First-principles data

Formula & System & Functional & Remark & log10 of net reaction events per site per second at 150 °C, disregarding competing reactions & log10 of net reaction events per site per second at 250 °C, disregarding competing reactions & log10 of net reaction events per site per second at 350 °C, disregarding competing reactions \\
\hline
non-crystalline Si3N4 with 4.3 surface NH2 and 4.3 surface NH per square nanometer & reaction N-H* + MoO2(acac)2 → N-MoO2(acac)* + Hacac (MoO2(acac)2 = bis(acetylacetonato)dioxomolybdenum) at a full inhibitor layer of acetylacetone (enol) (bound by Hacac + NH2* → C5H7O2* + NH3; 3.4 per nm²), less one molecule per cell,, 1.16 nm² cell, gas at 10 Pa & transition-state theory on optB88-vdW//r²SCAN+rVV10 & not checked against measurements; crowded by its periodic images; its edge-sharing tetrahedra may be unusually reactive; one patch of a glass that a learned potential made; the slab has a lower form; with estimated vibrations & -12.0 & -9.9 & -8.7 \\
bare (110) face of molybdenum & reaction [C5HF6O2]* + Mo(CO)6 → [C5HF6O2]Mo(CO)5* + CO at a full inhibitor layer of hexafluoroacetylacetone (enol) (bound by Hhfac → C5HO2F6* + ½ H2; 2.6 per nm²), 1.54 nm² cell, gas at 10 Pa & transition-state theory on r²SCAN+rVV10 & not checked against measurements; a higher saddle may lie on the way; an unconfirmed saddle; with estimated vibrations & -38.0 & -31.2 & -26.5 \\